Calculated properties

Within r²SCAN+rVV10, a bilayer with WSTe on top of GeBi2Te4 (remark: unreliable, as it has next to no gap) is found to have a binding energy of 16.3 meV/Å², a spacing of 3.80 Å and an interface dipole of -0.118 eV. Within r2SCAN, NaNi4Zn8 [I4/mmm] (remark: the crystal is unstable) is found to have an energy given off on taking up solid Mg of 0.40 eV per Mg atom. TmOI (001) [P4/nmm] with a Ba2HfS4 (001) [I4/mmm] overlayer was studied in r²SCAN+rVV10, where its work of separation equals 0.242 J/m², its shortest distance across equals 3.65 Å and its interface dipole equals 0.118 eV. Within r²SCAN+rVV10, ZnGeAs2 (100) [I-42d] with a NiB (010) [Cmcm] overlayer (remark: this method failed a lab check: work of separation) is found to have a work of separation of 1.39 J/m². Within r²SCAN+rVV10, Bi2Se3 (0001) [R-3m] with an YH2 (111) [Fm-3m] overlayer (remark: this method failed a lab check: work of separation) is found to have a work of separation of 1.06 J/m². Within r²SCAN+rVV10 with HSE06 band edges, the Au (111) [Fm-3m]/BiVO4 (001) [Pbcn] contact (remark: this method failed a lab check: a barrier's change between two metals on one substrate) is found to have an electron barrier of 0.682 eV and a hole barrier of 2.87 eV. Within r²SCAN+rVV10, Cu3VSe4 (110) [P-43m] with a BeTe (110) [F-43m] overlayer is found to have a work of separation of 0.700 J/m², a shortest distance across of 2.32 Å and an interface dipole of 0.399 eV. MgO (100) [Fm-3m] with a TaNi2 (001) [I4/mmm] overlayer was studied in r²SCAN+rVV10 (remark: this method failed a lab check: work of separation), where its work of separation equals 0.909 J/m². Within r²SCAN+rVV10, Y2C (0001) [R-3m] with a TiB (001) [Pnma] overlayer is found to have a work of separation of 2.97 J/m², a shortest distance across of 2.49 Å and a contact potential of -0.134 eV. Within r²SCAN+rVV10, the IrO2 (110)–single-layer ZrS2 interface is found to have a unrelaxed work of separation of 0.389 J/m², a spacing of 2.26 Å, a work function of the contact of 6.04 eV and a change of vacuum level on adding the sheet of -0.135 eV. Within r²SCAN+rVV10, Sn(100) on MgWO4(−111) (wolframite structure) is found to have a spacing of 2.32 Å. ZnSe (110) [F-43m] with a ThO2 (110) [Fm-3m] overlayer was studied in r²SCAN+rVV10, where its work of separation equals 1.20 J/m², its shortest distance across equals 1.97 Å and its interface dipole equals -2.69 eV. AlAs (110) with a Ni2Si overlayer was studied in r²SCAN with HSE06 band edges (remark: this method failed a lab check: a barrier's change between two contacts on one III–V crystal; this method failed a lab check: a barrier's change between two nitrides or other such compounds on Si or Ge), where its electron barrier equals 0.811 eV and its hole barrier equals 1.18 eV. Within r²SCAN+rVV10 with HSE06 band edges, In(101) on SrHfO3(001) (orthorhombic perovskite structure) is found to have an electron barrier of 1.86 eV. NbBO4 (100) [I41/amd] with a Ni3S2 (01-12) [R32] overlayer was studied in r²SCAN+rVV10, where its shortest distance across equals 1.90 Å and its interface dipole equals -0.572 eV. Within r²SCAN+rVV10, NdOCl (001) [P4/nmm] with a MoS2 (0001) [P63/mmc] overlayer is found to have a work of separation of 0.252 J/m², a shortest distance across of 3.45 Å and an interface dipole of -0.0386 eV.